Simulation summary

compound; symmetry; case; theory; remark; result; experimental value
Pu2InGe; P4/mmm, No. 123; -; r²SCAN; not the ground state; "average DOS within approximately ±0.4 eV of the Fermi level 1.447 states/eV per atom; highest spin moment of any atom 5.336 Bohr magnetons"; -
LiNbPt2; P4/mmm, No. 123; -; r²SCAN; -; "D_calc 14.08 g/cm^3; average nearest-neighbour interatomic distance 2.629 Å; a-axis lattice constant 2.885 Å; cell parameter along the c axis 6.944 Å; mean distance between the lithium site and the 12 closest atoms 2.680 Å"; -
Na2HgSiSe3Te; Cm; -; PET-MAD-S 1.6 (machine-learned potential); -; formation energy -0.72 eV per atom; -
Zr5Si4; R-3m; +2.25% biaxial strain in the (0001) plane; r²SCAN; -; volume 20.5 Å³/atom; -
TiHf2S6; P-31m, No. 162; -; rev-vdW-DF2; -; volume 20.9 Å³/atom; -
ordered In0.5Al0.5P0.25As0.75; P3m1, No. 156; -; PBEsol; -; average electron effective mass 0.07 m_0; -
cubic Mn3Ga; Fm-3m, No. 225; P = 3 GPa; PBEsol; -; "a-axis lattice constant 5.693 Å; D_calc 8.441 g/cm^3; average nearest-neighbour interatomic distance 2.465 Å; shortest Ga–neighbor distance in the first coordination shell 2.465 Å; d_max from Ga to its first coordination shell 2.465 Å; volume change -1.624 %"; "Mn3Ga (D0_3, Fm-3m): a = 5.91 Å (cubic, out-of-plane parameter, film on V (001)); Mn3Ga (tetragonal, I4/mmm) at ambient pressure: density = 7184 kg/m³ (300 K, from X-ray cell)"
Hf6ScGaN; P3m1; -; HSE06; -; formation energy -0.45 eV per atom; -